We ran BEEF-vdW on rev-vdW-DF2 geometries on an ordered monolayer of the thiol C8H18S (R-SH → RS* + H*, R = octyl, H* on a surface anion) on bare rutile TiO2(110) (3.49 molecules/nm², 2 per cell) (remark: this kind of calculation missed its lab check; sensitive to the slab's thickness; such changes were mostly too negative; protons moved, so the layer isn't quite the equation's product) and found that its work function change upon coating (vacuum level shift, no band bending) is -1.13 eV.

We ran harmonic transition-state theory on optB88-vdW//rev-vdW-DF2 on Al(CH3)Cl(a) → Al(CH3)(a) + Cl(a) on the Co(0001) facet (remark: the same calculation in rev-vdW-DF2 missed its lab check on barriers) and found that its log10(k1/s⁻¹), forward step, T = 200 °C is 11.9, its log10(k1/s⁻¹), forward step, T = 300 °C is 12.0, its log10(k1/s⁻¹), forward step, T = 400 °C is 12.0 and its log10 of the backward rate constant in site⁻¹ s⁻¹ at 300 °C and unit coverages is 10.2.

When splitting of chemisorbed CO2 into adsorbed CO and an oxygen adatom on Si-terminated CoSi2(111) is calculated with optB88-vdW//rev-vdW-DF2 (remark: the same calculation in rev-vdW-DF2 missed its lab check; the barrier may be too low, as DFT didn't follow the whole path), the energy barrier for the surface reaction from the adsorbed initial state is 0.69 eV and the transition-state energy relative to the gas-phase reactant is 0.07 eV.

When the reaction Ti(CH3)Cl3* + Al* → Ti(CH3)Cl2* + AlCl* on Al-terminated γ-TiAl(110) is calculated with harmonic transition-state theory on r²SCAN+rVV10//rev-vdW-DF2 (remark: the same calculation in rev-vdW-DF2 missed its lab check on barriers; the slab's lower magnetic state isn't used), the log₁₀(k1/s⁻¹), forward step, per site with θ = 1 for each adsorbed reactant, T = 200 °C is 10.0, the log₁₀(k1/s⁻¹), forward step, per site with θ = 1 for each adsorbed reactant, T = 300 °C is 10.5 and the log₁₀(k1/s⁻¹), forward step, per site with θ = 1 for each adsorbed reactant, T = 400 °C is 10.8.

We ran optB88-vdW//rev-vdW-DF2 on CH3CH2CH2CH3* on Mo(110) (remark: the same calculation in rev-vdW-DF2 missed its lab check) and found that its adsorption energy, with more negative values meaning stronger binding is -0.56 eV and its ΔE_form (ref. CH4(g) and H2(g)) is 1.40 eV.

We ran HSE06 ΔSCF on r²SCAN geometries on a metal with a share of the trapped electrons at an O vacancy holding one H (charge -1; with two electrons trapped on metals) in amorphous In-Ga-Zn oxide (In:Ga:Zn = 1:3:2) (remark: not checked against measurements; a learned potential made the glass; without the cell's charged background, about 0.2 eV higher per unit of positive charge; most sites may ionize in a larger cell; some sites include a lasting rearrangement of the glass; most sites are probably less stable than at charge +1) and found that its Zn 2p XPS binding-energy shift from the element's average in the defect-free film (mean over 5 Zn-occupied sites) is -0.29 eV, its Zn 2p binding energy minus its mean value in the defect-free film (minimum over 5 Zn sites) is -0.98 eV and its shift in Zn 2p core-electron binding energy (ΔCEBE) from the Zn average of the film without defects, maximum of 5 zinc sites is 0.35 eV.

When the v_Ga–H_i pair in β-gallium(III) oxide (C2/m, No. 12) (S = 1/2 center of charge -1 and roughly Cs symmetry, on the Ga site coordinated by 4 O at 1.84 Å on average) is calculated with r²SCAN on HSE06 geometries, the total gallium spin population is -0.02 electrons, the total hydrogen spin population is 0.00 electrons and the total oxygen spin population is 1.02 electrons.

We ran rev-vdW-DF2 on atomic Ni adsorbed on Al/Ni-terminated NiAl(110) precovered with 2.1 I per nm² (0.94 nm² cell) and found that its net Bader charge of the adsorbate is -0.58 e, its adsorbate-induced work function change is 0.00 eV and its wavenumber of the stiffest harmonic adsorbate mode is 204 cm⁻¹.

We ran HSE06 (relaxed in HSE06) on nitrogen incorporated in place of oxygen in an amorphous oxide of In, Ga and Zn in the atomic ratio 3:1:2 (O site originally coordinated by four In atoms at 2.10, 2.18, 2.21 and 2.27 Å) (remark: a learned potential made the glass; not checked against measurements, and a related check on crystals missed; the RPA puts such levels lower in energy; one site in one model; includes a lasting rearrangement of the glass) and found that its charge-state transition level (+1/-1) under the CBM is 0.65 eV.

We ran LDA on a 5-layer stack of WS2 in AbA BcB AbA CaC AcA stacking (sites lettered from the bottom, anions in capitals) (remark: not checked against measurements) and found that its VBM energy with the top-side vacuum level set to zero is -5.181 eV and its conduction-band minimum (CBM) measured from the upper-surface vacuum level is -4.277 eV.

When polar Pca2₁ HfO2 containing Al on 6.25% of cation sites together with compensating O-site vacancies on 1.56% of O sites ((001) film, equibiaxial strain -1%, one SQS realization, cell contents Hf30Al2O63) is calculated with r²SCAN+rVV10, the mean Al charge state from Bader partitioning, positive for electron loss is 2.60 e, the mean Hf charge state from Bader partitioning, positive for electron loss is 2.73 e and the mean O charge state from Bader partitioning, positive for electron loss is -1.38 e.

We ran r²SCAN+rVV10 on trimethoxy(phenyl)silane adsorbed on a-SiO2 (4.1 OH/nm²) (1.45 nm² supercell) (remark: one patch of a glass that a learned potential made; the slab has a lower form) and found that its μ_cell(after adsorption) − μ_cell(before adsorption), positive for the positive end outward is 0.30 e Å, its zero-point energy (ZPE) contribution to the adsorption energy is 0.07 eV and its entropy change on adsorption (harmonic approximation, 250 °C, 1 bar) is -231 J/(mol K).

We ran r2SCAN on Er on Cd's site in zinc-blende CdS (F-43m) and found that its net atomic charge of Er from Bader analysis, defect charge state +1 is 1.94 e.

When Cd_Al in α-aluminum oxide (R-3c, No. 167) (charge state -1, free-carrier scattering neglected, defect concentration 1 × 10²⁰ cm⁻³, T = 300 K, RTA) is calculated with PBEsol (partly with r²SCAN force constants) + T-matrix and Boltzmann transport (remark: the same calculation in r2SCAN missed its lab check on dopants that give free carriers; the defect's scattering is probably a little low; may not be converged in the phonon mesh), the cut-off frequency below which phonon modes account for 50% of the lattice heat conduction is 5.1 THz and the phonon MFP Λ at κ_cum/κL = 50% is 31 nm.

We ran r²SCAN-D4/SMD//B3LYP-D4 on rupture of the silicon–oxygen bond of the low-k organosilicate model compound Si(CH3)(OH)2-OSiH3 by the combined action of H3PO4 and H3O⁺ in an aqueous medium (direct reaction with 1 molar preassociated etchant, no adduct formed, 3 added explicit waters, not the lowest path identified) (remark: this method missed its lab check) and found that its free energy of activation ΔG_act (25 °C, max. rise from reactants or any prior minimum) is 64.4 kJ/mol.

When wurtzite AlN co-doped with Mg (16.7% of cation sites) and V (8.33% of cation sites) (0 GPa, Al36Mg8V4N48 quasirandom supercell, single configuration, one polar domain) is calculated with HSE06 (remark: not checked against measurements), the elastic modulus C11 is 345 GPa, the elastic modulus C12 is 133 GPa, the elastic modulus C13 is 111 GPa, the elastic modulus C33 is 299 GPa and the elastic modulus C44 is 104 GPa.

When N_O in zircon-type hafnium silicate (charge -1, atom: Hf with 1 N at 2.02 Å and 7 O at 2.13 to 2.33 Å, 2.0 Å from the defect) is calculated with PBEsol ΔSCF on r²SCAN geometries (remark: such values missed their lab check, which had only other elements; the frozen core may make Hf's shifts 10 to 20% too large), the binding-energy shift of the Hf 4f photoemission peak from its position in the defect-free material is -1.03 eV.

When dissociative ionization of gaseous GeHBr2 into GeHBr + Br⁺ + 2 e⁻ by electron impact is calculated with CCSD(T)//ωB97X-D3(BJ) (remark: not checked against measurements), the thermodynamic threshold (T = 0 K) is 13.62 eV.

When an isolated Al adatom on Al(111) with in-surface Ge at a concentration of 1/4 ML is calculated with transition-state theory on RPBE with r²SCAN+rVV10's prefactor (remark: not checked against measurements; the added element's arrangement is assumed; the prefactor is assumed, and may be tenfold off), the kex per path, adatom ↔ surface atom (T = 25 °C) is 5.2e+09 s⁻¹, the kex per path, adatom ↔ surface atom (T = 100 °C) is 2e+10 s⁻¹ and the kex per path, adatom ↔ surface atom (T = 250 °C) is 8.9e+10 s⁻¹.

When the reaction GeH2(NH3)(g) + e⁻ → GeH(NH3)⁻(g, weakly bound fragment complex) + H(g) is calculated with B2GP-PLYP-D3(BJ)//ωB97X-D3(BJ) (remark: not checked against measurements), the thermodynamic threshold (T = 0 K) is 2.46 eV.

When the Al_Ir–Al_Ir defect pair in Ir (iridium) (Fm-3m, No. 225) (separated by 4.72 Å, their lattice sites by 4.72 Å, 2 host atoms adjacent to both, 108-site supercell) is calculated with RPBE on rescaled r²SCAN geometries (remark: the same calculation in r2SCAN missed its lab check on indium's pairs in Cu and Ag), the binding energy Eb (positive values indicate an attractive interaction) is -0.050 eV.

We ran ωB97X-D3(BJ) on the gas-phase reaction MoOCl4 + B(OH)(OSiH3)2 → Mo(OB(OSiH3)2)(OH)Cl4 (second reactant: a molecular model of boron's hydroxyl; surface modeled: silica) and found that its entropy change of the reaction at 298 K and 1 bar is -175.6 J/(mol K) and its ΔZPVE from reactants to products is 0.8 kJ/mol.

We ran r²SCAN with semicore states on an In atom (bonded to 6 O at 2.10 to 2.59 Å) in amorphous In2O3 (undefected host, quenched structure no. 3) (remark: such values missed their lab check, which had only other elements; a learned potential made the glass) and found that its ¹¹⁵In quadrupolar coupling constant C_Q is -273 MHz.

When the band of the bend of GeH bonded to three Ge (2 modes per cell) at the reacting site after the step Ge-H* + HfCl4 → Ge-HfCl3* + HCl on Ge(100)-(2×1), with one H on each dimer atom (1.3 nm² cell) is calculated with PBEsol (remark: not checked against measurements; the product may have lower forms; rough, from few k-points), the total in-plane IR intensity per cell (both components added) is 1000 km/mol.